| crystal | case | method | remark | IR intensity per cell from the dynamic dipole normal to the surface [km/mol] |
|---|---|---|---|---|
| α-cristobalite SiO2(101) with 4.9 single silanols per nm² | band of the O-H stretch of weakly hydrogen-bonded OH bonded to Si (one mode per cell) at the reacting site after the step O-H* + SiMe3(NEt2) → O-SiMe2(NEt2)* + CH4, 1.6 nm² cell | rev-vdW-DF2 | not checked against measurements; the product may have lower forms | 5.4 |